Calculations on the (100) surface plane of Ga5As2Sb3 [#44] (d_slab = 8.4 Å) with PET-OMat-S (machine-learned potential) yield a surface energy of 0.45 J/m².